Mg3IrH5 (C2) | DFT-r2SCAN | CB effective mass me* at 2° from the a* direction 0.37 m0 | electron effective mass along the b axis 0.58 m0 | effective mass mn* for electrons 2° away from the c axis 0.83 m0